wurtzite gallium monophosphide, Fe_Ga, 1 out of 18 by r2SCAN meta-GGA -> net spin moment of the cell 5.002 μB, largest spin moment on one atom 3.568 μB
(001) IrBiSe surface [P213], 6.3 Å thick layer by PET-OMAD-S+D3(BJ) (machine-learned potential) -> surface energy 1.50 J/m²
Mo5RuIrAl [Pmm2], neutral Ir-on-Ru antisite, 32-atom cell, from the pure elements by DFT (PBEsol) -> formation energy -0.10 eV
BaIrGa2 [P63/mmc], Ir_i⁰, periodic cell with 32 atoms by r2SCAN meta-GGA -> density of states within about 0.4 eV of the Fermi level 0.524 states/eV per atom
(100) ordered Ta3W0.5Mo0.5 surface [I4/mmm], 4.6 Å thick layer by HSE06 hybrid DFT -> theoretical band gap 0.00 eV
Ta2CSeTe [P3m1] by HSE06+D3(BJ) -> theoretical band gap 0.00 eV
Ni4ZnO5 [C2/m], neutral Zn-on-Ni antisite (site 1 of 2), 30-atom cell, from the pure elements by r2SCAN+rVV10 (remark: not the ground state; doubtful: it includes the strain energy of another functional's geometry) -> formation energy -0.96 eV
Cu15In4 [P4/mmm], Pd_Cu (site 4 of 6), 6.67% Pd substitution by HISS -> density of states within about 0.4 eV of the Fermi level 0.231 states/eV per atom
Mo2Pd3 [I4/mmm] by DFT (PBEsol) -> formation energy -0.08 eV per atom
Hf5VRu4 [P4/mmm] by DFT (PBEsol) (remark: not the ground state; doubtful) -> elastic constant C33 337.4 GPa, elastic constant C44 86.26 GPa, Poisson's ratio (Hill average) 0.290, longitudinal speed of sound in a polycrystal 4.897 km/s, transverse speed of sound in a polycrystal 2.665 km/s, elastic Debye temperature 346.8 K
tricalcium tellurate [P21/c], P_O (site 2 of 3), 1 out of 24 by r2SCAN+D4 (remark: doubtful: it includes the strain energy of another functional's geometry) -> substitution energy 6.85 eV
YIrO5 [C2/c], S_O (site 1 of 3), 1 out of 20 by MS-B86bl (remark: doubtful: it includes the strain energy of another functional's geometry) -> substitution energy 2.40 eV